Computed values

- Ge3Sn4Ta [No. 156]: LDA mean density of states in a window of roughly ±0.2 eV centred on EF 0.578 states/eV per atom
- Au5Zn [R32]: LDA mean density of states in a window of roughly ±0.2 eV centred on EF 0.283 states/eV per atom
- Mo2Ti [No. 69]: r2SCAN mean density of states in a window of roughly ±0.2 eV centred on EF 0.945 states/eV per atom, ⟨vF⟩ 4.760 10⁵ m/s
- Ta3V [No. 10], -1.6% biaxial strain parallel to (001): LDA mean density of states in a window of roughly ±0.2 eV centred on EF 1.451 states/eV per atom
- GaIn3Sb4 [No. 156], +4.5% (0001) biaxial strain, out-of-plane dimension fixed: PBEsol (remark: doubtful) mean density of states in a window of roughly ±0.2 eV centred on EF 0.054 states/eV per atom, E_strain 39.33 meV/atom
- Ta2VN3 [R32]: PBEsol (remark: doubtful) mean density of states in a window of roughly ±0.2 eV centred on EF 0.062 states/eV per atom
- Ni2GeSi [Pmn21], +2.4% uniaxial strain along [001]: PBE mean density of states in a window of roughly ±0.2 eV centred on EF 0.307 states/eV per atom, E_strain 3.210 meV/atom, tension-positive uniaxial stress 3.132 GPa
- Ta2Nb2TiC5 [Cm], -2.4% biaxial strain in the (010) plane: LDA mean density of states in a window of roughly ±0.2 eV centred on EF 0.313 states/eV per atom
- GaIn2SeTe2 [No. 71], external pressure of 1 GPa: r2SCAN+D4 mean density of states in a window of roughly ±0.2 eV centred on EF 0.337 states/eV per atom
- LiLaPbP2 [Pmmm]: PBE mean density of states in a window of roughly ±0.2 eV centred on EF 0.297 states/eV per atom
- AlCuMoW [No. 216], with the lattice vectors of TiWMoAl: LDA mean density of states in a window of roughly ±0.2 eV centred on EF 0.567 states/eV per atom, ⟨vF⟩ 5.058 10⁵ m/s
- CoTiAl [F-43m]: PBEsol mean density of states in a window of roughly ±0.2 eV centred on EF 1.177 states/eV per atom, ⟨vF⟩ 3.143 10⁵ m/s